Simulation summary

In2GaAlSe6 (P-6m2) was studied in MACE-MPA-0+D3(BJ) (machine-learned potential), where its formation energy equals -0.52 eV/atom.